Simulation summary

Compound	Space group	Case	Functional	Remark	Result
tetragonal CeRu₂P₂	#139	-	PBEsol	doubtful	density of states within about 0.2 eV of the Fermi level 1.043 states/eV per atom
trigonal RuPdCo	#156	-	PBEsol	-	density of states within about 0.2 eV of the Fermi level 1.120 states/eV per atom; spin polarisation near the Fermi level -35.63 %; largest spin moment on one atom 1.926 μB
1T-tantalum disulfide	-	-	LDA	-	density of states within about 0.2 eV of the Fermi level 0.483 states/eV per atom; mean Fermi velocity 5.503 10⁵ m/s
trigonal In₃BN₂P₂	#156	at 6 GPa	PBEsol	-	density of states within about 0.2 eV of the Fermi level 0.115 states/eV per atom
Zr3Sb4	I4/mmm	-	vdW-DF3-opt1	-	density of states within about 0.2 eV of the Fermi level 0.508 states/eV per atom
orthorhombic Pt₄In	#74	-	TASK	doubtful	density of states within about 0.2 eV of the Fermi level 0.531 states/eV per atom
tetragonal WMn₂Ge	#123	+2.25% biaxial strain in the (001) plane, other dimensions held	WC	-	density of states within about 0.2 eV of the Fermi level 0.472 states/eV per atom; mean Fermi velocity 3.186 10⁵ m/s
monoclinic HfVS₄	#12	-	r²SCAN+D3(BJ)	-	density of states within about 0.2 eV of the Fermi level 0.328 states/eV per atom; spin polarisation near the Fermi level 91.34 %; largest spin moment on one atom 1.239 μB
tetragonal Y₂TiNiSi₂	#115	-	PBEsol	-	density of states within about 0.2 eV of the Fermi level 0.958 states/eV per atom; spin polarisation near the Fermi level -16.89 %; largest spin moment on one atom 0.192 μB
AgAl2S4	P-42m	-	AM05	-	density of states within about 0.2 eV of the Fermi level 0.587 states/eV per atom
tetragonal ZrRu₅Si₄	#123	+3.38% shear strain between [001] and [100]	HSE06	-	density of states within about 0.2 eV of the Fermi level 0.273 states/eV per atom; energy relative to the unstrained cell -0.044 meV/atom; shear stress 0.471 GPa
rhombohedral ordered ScSe₀.₂S₀.₈	#166	-	LDA	-	density of states within about 0.2 eV of the Fermi level 0.522 states/eV per atom
cubic Hf₄BC₃	#221	-	HSE06	-	density of states within about 0.2 eV of the Fermi level 0.197 states/eV per atom
A15 V3Si	Pm-3n	-0.75% uniaxial strain along [111]	PBEsol	-	density of states within about 0.2 eV of the Fermi level 1.505 states/eV per atom; energy relative to the unstrained cell 0.366 meV/atom; uniaxial stress, positive in tension -1.389 GPa
Ti2NbAl	P4/mmm	-	HSE12s	-	density of states within about 0.2 eV of the Fermi level 0.779 states/eV per atom; mean Fermi velocity 4.597 10⁵ m/s
Al3S4	C2/m	-	HISS	-	density of states within about 0.2 eV of the Fermi level 0.119 states/eV per atom
monoclinic ordered Sb₂S₀.₅Se₂.₅	#12	-	AM05	-	density of states within about 0.2 eV of the Fermi level 0.136 states/eV per atom
orthorhombic Nb₃W₂Mo₃	#71	+1% biaxial strain in the (001) plane	PBEsol	-	density of states within about 0.2 eV of the Fermi level 0.468 states/eV per atom; energy relative to the unstrained cell 4.126 meV/atom; mean in-plane stress, positive in tension 3.884 GPa
orthorhombic Lu₂O₂Cl₅	#65	-	LDA+U	-	density of states within about 0.2 eV of the Fermi level 1.290 states/eV per atom
hexagonal AuSn	#191	-	PBEsol	doubtful	density of states within about 0.2 eV of the Fermi level 0.488 states/eV per atom
tetragonal In₄GeTe₃	#139	-	PBEsol	-	density of states within about 0.2 eV of the Fermi level 0.337 states/eV per atom
CuAuSn8	C222	-	v2-sregTM	doubtful	density of states within about 0.2 eV of the Fermi level 0.443 states/eV per atom
rhombohedral ordered Ta₀.₂Nb₀.₈N	#166	at 6 GPa	LDA	-	density of states within about 0.2 eV of the Fermi level 0.463 states/eV per atom
cubic Fe₄PtPd	#216	spins parallel	mBEEF	-	density of states within about 0.2 eV of the Fermi level 0.514 states/eV per atom; largest spin moment on one atom 2.814 μB